Simulation summary

With HSEsol, we obtain for praseodymium indium oxide (Pr3InO) in Pm-3m a max. atomic spin moment m_s of 1.989 Bohr magnetons.
Calculations on SbNi2AlO6 in R3 with PBE yield a max. atomic spin moment m_s of 1.474 Bohr magnetons.
With PBE, we obtain for scandium chromium silicide (ScCr2Si2) in P2/c a max. atomic spin moment m_s of 1.820 Bohr magnetons.
With HSE06, we obtain for kieserite-type H2CoSeO5 a max. atomic spin moment m_s of 2.745 Bohr magnetons.
With HSE06, we obtain for strontium hafnium manganese oxide (Sr3HfMn2O9) in P4mm (-1.5% biaxial strain in the (001) plane) a max. atomic spin moment m_s of 2.849 Bohr magnetons.
Calculations on lithium vanadium oxide (Li5V8O16) in P-1 with PBE+U yield a max. atomic spin moment m_s of 1.850 Bohr magnetons.
Calculations on intermetallic Cd3Pr in R-3m (+1% biaxial strain in the (0001) plane) with PBE yield a max. atomic spin moment m_s of 2.173 Bohr magnetons.
With PBEsol, we obtain for K3Re2OBr10 in I4/mmm (-3% uniaxial strain along [001]) a max. atomic spin moment m_s of 1.103 Bohr magnetons, a strain energy of 1.062 meV/atom and a σ_uniaxial (tensile > 0) of -0.392 GPa.
Calculations on strontium iron chromium fluoride (SrFeCrF7) in C2/c with PBE+U yield a max. atomic spin moment m_s of 3.770 Bohr magnetons.
With PBE, we obtain for Co2CrCGe in Cmcm a max. atomic spin moment m_s of 1.660 Bohr magnetons.
With PBE+U, we obtain for MnS (manganese monosulfide) in I-4m2 (+2% biaxial strain in the (001) plane) a max. atomic spin moment m_s of 4.430 Bohr magnetons. In experiments on unstrained MnS (α, Fm-3m), the ordered moment is 5 μB (for Mn, 4.2 K).
With PBE, we obtain for lanthanum iron boride (La3Fe13B2) in P6/mmm a max. atomic spin moment m_s of 2.440 Bohr magnetons.